formula & method & remark & result \\
\hline
pathway for BF insertion into the H$_{3}$Si-GeH$_{3}$ bond & OrbMol (a learned potential, on PBE0 structures) & - & barrier to insertion 95.11 kJ mol⁻¹; energy of reaction -134.96 kJ mol⁻¹; singlet-triplet energy difference of the attacking reactant 262.59 kJ mol⁻¹ \\
Sb_Si at the a-Ti$_{0.50}$Si$_{0.50}$/Si contact (sample 8, plane 1, site 4, neighbours: 2 Ti, 2 Si) & a tunnelling model on HSE06 + SOC & - & decimal logarithm of the specific contact resistivity in ohm cm² -9.25 \\
C_Si at the a-Ni$_{0.50}$Si$_{0.50}$/Si contact (plane 3, site 1, 4 Si neighbours, sample 3) & a tunnelling model on r2SCAN (VASP, relaxed) & - & decimal logarithm of the specific contact resistivity in ohm cm² -8.79 \\
Σ11(113) GB in Ir with two H interstitials (sites 1 and 2), substitutional F at the open site and substitutional B at the compressed site in a 2× supercell & LDA (Quantum ESPRESSO, on a learned potential's structure) & - & mean segregation energy ΔE$_{seg}$ per point defect -0.612 eV; grain boundary energy (GBE) -0.966 J/m² \\
S-doped Ru (10$\bar{1}$2) GB (model 2, interstitial site 2) & LDA (SIESTA, on a learned potential's structure, single-ζ) & - & area-specific resistance (ASR) 0.5514 fΩ m² \\
Al substituting for Ge in plane 5 (site 3, 3 Ge and 1 Si neighbors) at the a-Ti$_{0.50}$(Si,Ge)0.50/Si$_{0.5}$Ge$_{0.5}$ interface, sample 9 & a tunnelling model on HSE06 + SOC & - & decimal logarithm of the specific contact resistivity in ohm cm² -9.37 \\
Si(110)/SiO$_{2}$ interfacial P migration (path Si⁰-Si³⁺-O, model C, entry no. 40, r(Si-Si) = 2.34 Å, θ(Si-O-Si) = 140°) & r2SCAN (VASP, on a learned potential's structure) & - & E$_{f}$ (relative to the atom in c-Si) 2.62 eV; final-state energy relative to the initial state of the hop 0.969 eV \\
sample 23 of the Si/amorphous Ti$_{0.50}$Si$_{0.50}$ junction with Si replaced by Sn at site 3 of the film (neighbour shell of 5 Ti and 2 Si) & r2SCAN (VASP, relaxed) & - & impurity segregation energy from the bulk -0.427 eV; electron barrier height shift -0.0485 eV; dopant-induced volume change ΔV 4.16 Å³ \\
Mo Σ3(112) GB with interstitial C at site 1 & LDA (CP2K, unrelaxed, basis: double-ζ polarised, mesh ang: 28, reach ang: 12, transmission mesh ang: 130) & - & area-specific resistance (ASR) 1.001 fΩ m² \\
O adsorbed on monolayer Tc on Re/Ru(0001) & r2SCAN (our DFT code, free layers: 2, k points: 12, layers: 4, spin orbit: False) & - & O adsorption energy at 1/4 ML coverage -3.91 eV; incremental adsorption energy of O from 1/4 to 1/2 ML coverage -3.63 eV; differential O adsorption energy from 1/2 to 1 ML -3.13 eV; ΔΦ at 1/4 ML 0.31 eV; ν$_{⊥}$(O) at 1/4 ML 542 1/cm \\
Sb_Si at the a-Ti$_{0.50}$(Si,Ge)0.50/Si$_{0.5}$Ge$_{0.5}$ contact (sample 13, plane 4, site 2, neighbours: 2 Ge, 2 Si) & r2SCAN (VASP, relaxed) & - & impurity segregation energy from the bulk -0.765 eV; electron barrier height shift -0.539 eV; dopant-induced volume change ΔV 8.76 Å³ \\
In for Ge in plane 4 (site 3, with 3 Ge and 1 Si as neighbours) at a contact of amorphous Ti0.50(Si,Ge)0.50 on Si0.5Ge0.5, sample 3 & r2SCAN & - & dopant-induced volume change ΔV 0.276 Å³; residual ΔE after dopant removal 0.0022 eV; magnitude of the residual volume change ΔV$_{res}$ after dopant removal 0.53 Å³ \\
O/Co(1 ML)/Cu(111) & r2SCAN (our DFT code, four layers) & - & O adsorption energy at 1/4 ML coverage -3.21 eV; ΔΦ at 1/4 ML -0.028 eV; ν$_{⊥}$(O) at 1/4 ML 479 1/cm \\
oxygen adsorbed on Ir(111) with a subsurface Rh layer & the mean of r2SCAN and BEEF-vdW & may be unconverged & ΔΦ at 1/4 ML 0.19 eV \\
oxygen on the Ru(0001)-supported Pd monolayer following 3 L O$_{2}$ exposure at 350 K & kinetic Monte Carlo on PET-MAD (a learned potential) & - & O coverage 0.47 ML \\
pathway for SiHF insertion into the H$_{3}$Si-NH$_{2}$ bond & r2SCAN (PySCF) & - & binding energy (BE) of the intermediate complex 88.18 kJ mol⁻¹; barrier to insertion -50.03 kJ mol⁻¹; energy of reaction -233.02 kJ mol⁻¹ \\
a (10-11) grain boundary in Ru with O in hole 1, in a 2-fold cell & PET-MAD (a learned potential, grain ang: 16, relaxed ang: 12) & - & mean segregation energy ΔE$_{seg}$ per point defect -0.903 eV; grain boundary energy (GBE) -0.148 J/m²; grain-boundary free volume 0.305 Å \\
O/Pt(111) (ε = -3.5%) & r2SCAN (our DFT code, four layers) & - & O adsorption energy at 1/4 ML coverage -0.862 eV; incremental adsorption energy of O from 1/4 to 1/2 ML coverage -0.655 eV \\
oxygen on a monolayer of Mo on Ag(111) & r2SCAN (VASP) & - & O adsorption energy at 1/4 ML coverage -5.09 eV; ΔΦ at 1/4 ML -0.37 eV; ν$_{⊥}$(O) at 1/4 ML 463 1/cm \\
a (21-30) grain boundary in Ru with C in hole 1 and O in hole 2 & PET-MAD (a learned potential) & - & mean segregation energy ΔE$_{seg}$ per point defect -1.14 eV; grain boundary energy (GBE) 0.311 J/m²; grain-boundary free volume 0.471 Å \\
a Σ13(510) grain boundary in Cu with S in hole 1 and its roomy atom taken out & PET-MAD (a learned potential) & - & mean segregation energy ΔE$_{seg}$ per point defect -0.939 eV; grain-boundary free volume 0.783 Å \\
oxygen on a monolayer of Ni on Cu on Ni(111) at +10% strain & PET-MAD (a learned potential) & - & O adsorption energy at 1/4 ML coverage -4.21 eV; incremental adsorption energy of O from 1/4 to 1/2 ML coverage -3.49 eV; differential O adsorption energy from 1/2 to 1 ML -2.01 eV; ν$_{⊥}$(O) at 1/4 ML 425 1/cm \\
B substituting for Ge in plane 5 (site 3, 1 Ge and 3 Si neighbors) at the a-Ti$_{0.33}$(Si,Ge)0.67/Si$_{0.5}$Ge$_{0.5}$ interface, sample 4 & r2SCAN (VASP, relaxed) & - & impurity segregation energy from the bulk -0.217 eV; electron barrier height shift 0.970 eV; dopant-induced volume change ΔV -12.8 Å³ \\
Se for Si in plane 2 (site 1, with 4 Si as neighbours) at a contact of amorphous Ti0.33Si0.67 on Si, sample 3 & r2SCAN (our DFT code, unrelaxed) & - & impurity segregation energy from the bulk -0.54 eV; electron barrier height shift -0.595 eV \\